The V_Sb⁰ defect in BaOs4Sb12 (barium osmium antimonide) (Im-3, No. 204) (34-atom cell) was studied in vdW-DF, where its near-Fermi-level density of states (DOS, window half-width ≈ 0.4 eV) equals 0.553 states/eV per atom. Within PBEsol, W substituting for V (site 2 of 4) in Nb3V8Al (P3m1) (1 in 24) is found to have a near-Fermi-level density of states (DOS, window half-width ≈ 0.4 eV) of 1.094 states/eV per atom. Within HSE06, La2Pd6B (lanthanum palladium boride) (P-3m1, No. 164) is found to have a near-Fermi-level density of states (DOS, window half-width ≈ 0.4 eV) of 0.247 states/eV per atom. ordered Ba2.5Ca0.5Mg2 (P4/mmm, No. 123) was studied in BEEF-vdW, where its near-Fermi-level density of states (DOS, window half-width ≈ 0.4 eV) equals 1.122 states/eV per atom. Within PBEsol, the Nb_Ta⁰ defect in TaNb4Ge3 (tantalum niobium germanide) (C2/c, No. 15) (32-atom cell) is found to have a near-Fermi-level density of states (DOS, window half-width ≈ 0.4 eV) of 0.551 states/eV per atom. Within HSE12s, the V_Se⁰ defect (site 2 of 2) in ordered ScSe0.8S0.2 (Immm, No. 71) (30-atom cell) is found to have a near-Fermi-level density of states (DOS, window half-width ≈ 0.4 eV) of 0.499 states/eV per atom. Within PBEsol, the Mo_Ti defect in L10 titanium aluminide (1 in 16) is found to have a near-Fermi-level density of states (DOS, window half-width ≈ 0.4 eV) of 0.849 states/eV per atom. Within BEEF-vdW, Sc4CSe3 (I4/mmm, No. 139) is found to have a near-Fermi-level density of states (DOS, window half-width ≈ 0.4 eV) of 0.457 states/eV per atom.